Simulation summary

Ba2AuBi5 in I4mm, #107 by r²SCAN+rVV10 → formation energy -0.53 eV/atom